{"formula": "SiH2I2 adsorbed on fluorinated α-Al2O3(0001), with 15.3 bridging F per nm²", "case": "coverage 0.73 per nm², intact", "xc": "r2SCAN+rVV10", "remark": "not checked against measurements", "E_ad (negative values indicate attraction to the surface) [eV]": -0.34}